DFT results

Formula	Symmetry	Case	Theory	Result
Sn2AgPdLa	P4/nmm	-	r²SCAN	cell volume per atom 24 Å³ per atom
Ga6ScLa	P4/mmm	Zn atom occupying a Ga lattice site (ZnGa) (next to 8 Ga, 2 La and 2 Sc), 1 out of 24	PET-OMat-S (machine-learned potential)	substitution energy 0.3 eV